We ran TASK on P substituting for S (next to 2 Mg and 2 Zn) in MgS3Se3Zn5 [Cm] (11.1% P substitution) and found that its total spin magnetic moment of the cell is 1 μ_B and its maximum site-projected spin moment is 0.267 μ_B.

We ran HISS on a neutral vacant Sc site in CoIrSc2 [Fm-3m] (calculated in a cell of 32 atoms) (remark: doubtful) and found that its total spin magnetic moment of the cell is 4.117 μ_B.